Calculated properties

| Crystal | Symmetry | Case | Functional | Result | observed |
|---|---|---|---|---|---|
| ilmenite-type magnesium metagermanate | No. 148 | (11-20) slab, 9.9-Å-thick slab | PBEsol | average nearest-neighbor distance ⟨d<sub>NN</sub>⟩ 1.879 angstrom; slab thickness d between the centres of the outermost atoms 9.241 angstrom; minimum atomic pair distance r<sub>min</sub> 1.789 angstrom | - |
| CuAl | - | film, in (110) orientation,, thickness ≈ 10 Å | PBE+D3 | work function Φ 4.5 eV | - |
| Cd<sub>5</sub>Zn<sub>5</sub>S<sub>2</sub>Te<sub>8</sub> | No. 1 | - | PBEsol | lattice parameter along the a axis 4.340 angstrom; cell length b 7.526 angstrom; cell length c 17.94 angstrom | - |
| rutile titania | No. 136 | (110) slab, 13.0-Å-thick slab | LDA | E<sub>surf</sub> 0.8 J/m^2 | TiO2 (rutile, P42/mnm): mean surface energy 2.2 J/m² (anhydrous surface) |